DFT results

[r²SCAN] WMoO₄ [P2₁, no. 4]: density = 8.63 g/cm³, energy above competing phases = -14 meV/atom, cohesive energy = 6.28 eV/atom, states at Fermi level = 0.15 per eV per atom
[r2SCAN+rVV10] LiBaLaCl₆ [P3, no. 143]: density = 3.70 g/cm³, energy above competing phases = 32 meV/atom, cohesive energy = 4.50 eV/atom
[r²SCAN] NbNiGe [Pnma]: density = 8.78 g/cm³, energy above competing phases = -99 meV/atom, cohesive energy = 5.52 eV/atom, states at Fermi level = 0.55 per eV per atom
[r²SCAN] In₃AsSe₃ [R3m, no. 160]: density = 5.34 g/cm³, energy above competing phases = 1 meV/atom, cohesive energy = 3.13 eV/atom
[r2SCAN+rVV10] HgSb₄Se₇ [C2/m, no. 12]: density = 6.26 g/cm³, energy above competing phases = 22 meV/atom, cohesive energy = 2.83 eV/atom
[r2SCAN+rVV10] Pb₅Bi₂ [R3̄m, no. 166]: density = 11.32 g/cm³, energy above competing phases = 54 meV/atom, cohesive energy = 2.89 eV/atom, states at Fermi level = 0.53 per eV per atom
[r2SCAN+rVV10] ditellurium chloride [Pnma, no. 62]: density = 5.15 g/cm³, energy above competing phases = 14 meV/atom, cohesive energy = 2.44 eV/atom [lab value: density = 5.08 g/cm³ (single crystal, X-ray density, X-ray diffraction)]
[r²SCAN] Zr4BSe3 [P-3m1]: density = 6.72 g/cm³, cohesive energy = 5.84 eV/atom, states at Fermi level = 0.55 per eV per atom
[r²SCAN] La4Th [R-3m]: density = 7.32 g/cm³, cohesive energy = 4.31 eV/atom
[r²SCAN] SrLuS₂ [R3̄m, no. 166]: density = 5.97 g/cm³, energy above competing phases = 26 meV/atom, cohesive energy = 5.25 eV/atom, states at Fermi level = 0.33 per eV per atom
[r²SCAN] Rb₉Tl₇V₈O₂₈ [P3m1, no. 156]: density = 5.17 g/cm³, energy above competing phases = 2 meV/atom, cohesive energy = 4.88 eV/atom
[r2SCAN+rVV10] Zr₃N₂Te₂I₂ [C2/m, no. 12]: density = 5.85 g/cm³, energy above competing phases = 75 meV/atom, cohesive energy = 5.33 eV/atom
[r²SCAN] Pb₄ZnTe₅ [P3m1, no. 156]: density = 7.37 g/cm³, energy above competing phases = 38 meV/atom, cohesive energy = 2.89 eV/atom
[r2SCAN+rVV10] Zn(BrO₃)₂ [P3, no. 143]: density = 4.34 g/cm³, energy above competing phases = 183 meV/atom, cohesive energy = 2.64 eV/atom
[r2SCAN+rVV10] ZrSe [P6₃/mmc, no. 194]: density = 7.01 g/cm³, cohesive energy = 5.68 eV/atom, states at Fermi level = 0.303 per eV per atom
[r²SCAN] K₂Sn₂O₃ [R3̄m, no. 166]: density = 3.59 g/cm³, energy above competing phases = 69 meV/atom, cohesive energy = 3.91 eV/atom [lab value: K2Sn2O3 (rhombohedral, R-3m): density = 3.98 g/cm³]